Computed values

Interstitial Mn in GeAsSe (Pnna) was studied in r2SCAN+rVV10 with HSE06 band edges (remark: a lower state may be missing; less sure for a partly filled d or f shell; a charge may not be stable), where its transition level above valence band (-1/-2) equals 2.08 eV, its transition level below conduction band (-1/-2) equals 0.19 eV, its transition level above valence band (-2/-3) equals 2.11 eV and its transition level below conduction band (-2/-3) equals 0.16 eV. Within ωB97M-V//r2SCAN+rVV10, the etch step *Al + *OH + HF(g) → *Al-F + H2O(g) (HF turning OH into H2O) on amorphous Al2O3 with a surface OH concentration of 7.2 × 10¹⁴ cm⁻² (surface unit cell of 1.11 nm²) (remark: not checked against measurements; a barrierless path may exist; a better way to the gas may need less; one patch of a glass that a learned potential made; other bonds change too; the surface is metastable, as it has a lower form) is found to have an overall barrier (largest rise from any state to a later one, desorption included) of 0.94 eV. A C monovacancy neighboring a N-for-C substitution in rock-salt tantalum carbide (ground-state configuration along the migration path) was studied in DFT (PBEsol) (remark: a rival form or path lies close; not checked against measurements), where its lowest principal value of the elastic dipole (positive if it expands the crystal) equals -5.5 eV, its middle principal value of the elastic dipole (positive if it expands the crystal) equals -5.3 eV and its highest principal value of the elastic dipole (positive if it expands the crystal) equals -5.1 eV. Within r2SCAN meta-GGA, an O atom (bonded to 2 In and 2 Zn; 3.29 Å from the defect) at interstitial H (charge +1; as a hydroxyl; nearest metals Zn at 2.4 Å, Zn at 2.5 Å, In at 2.7 Å, In at 2.7 Å and Zn at 3.0 Å) in amorphous In-Zn oxide (In:Zn = 1:2) (remark: not checked against measurements; a learned potential made the glass; without the cell's charged background, about 0.2 eV higher per unit of positive charge; with the core hole its sign may differ) is found to have an initial-state O 1s binding-energy shift (relative to its element's mean in the defect-free film) of -0.06 eV and an initial-state O 1s binding-energy shift (relative to the same atom without the defect) of -0.14 eV. A Ga atom (bonded to 5 O; 3.93 Å from the defect) at interstitial H (charge +1; as a hydroxyl; nearest metals Ga at 2.5 Å, Ga at 2.5 Å, Ga at 2.8 Å, Zn at 3.1 Å and Zn at 3.3 Å) in amorphous Ga-Zn mixed oxide with a molar Ga-to-Zn ratio of 5:1 was studied in LAK on r2SCAN geometries (remark: such values missed their lab check; a learned potential made the glass), where its quadrupole coupling C_Q of ⁷¹Ga equals 20.1 MHz. A Zn atom (bonded to 3 O; 3.44 Å from the defect) at an O vacancy (charge 0; the missing O was bonded to 1 Ga and 3 Zn; nearest metals Zn at 1.5 Å, Ga at 1.7 Å, Zn at 2.2 Å, Zn at 2.2 Å and Zn at 3.3 Å) in amorphous Ga-Zn mixed oxide with a molar Ga-to-Zn ratio of 1:2 was studied in LAK on r2SCAN geometries (remark: such values missed their lab check; a learned potential made the glass), where its quadrupole coupling C_Q of ⁶⁷Zn equals 53.2 MHz. Within HSE06 ΔSCF on r2SCAN geometries, a Ga atom (with a share of the trapped electrons; neighbours O at 1.84, 1.84 and 1.99 Å; nearest metal In at 2.54 Å; 4.52 Å from the defect) at interstitial H (charge -1; as a hydroxyl; nearest metals Ga at 2.5 Å, In at 2.7 Å, Ga at 3.1 Å, In at 3.2 Å and Ga at 3.2 Å) in amorphous In-Ga mixed oxide with a molar In-to-Ga ratio of 1:2 (remark: not checked against measurements; a learned potential made the glass; the structure isn't a minimum in HSE06; metals trap two of the electrons, and in HSE06 such forms are almost never as stable as charge +1; includes a lasting rearrangement of the glass; without the cell's charged background, about 0.2 eV higher per unit of positive charge) is found to have a core-level Ga 2p binding-energy shift (relative to its element's mean in the defect-free film) of -0.52 eV. H in an interstitial position neighboring a Te monovacancy in cadmium telluride (CdTe) (defect charge +1, point group C2v) was studied in r2SCAN meta-GGA, where its mean distance from H to 2 Cd neighbours (for the defect's H, 64-site cell, one k-point) equals 1.943 Å and its net spin moment equals 0 μB.